Calculations on gaseous CrOF4 (name: tetrafluorooxochromium) with ωB97M-V//ωB97X-D3(BJ) yield a chromium 3d content of the orbital containing the added electron in the relaxed negative ion of 65 %, a fluorine 2p content of the orbital containing the added electron in the relaxed negative ion of 28 %, a proportion of the added electron's orbital lying outside the occupied shells of the free atoms at the optimized anion geometry of 7 % and a root-mean-square (RMS) radius of the orbital occupied by the extra electron in the geometry-optimized anion of 1.1 Å.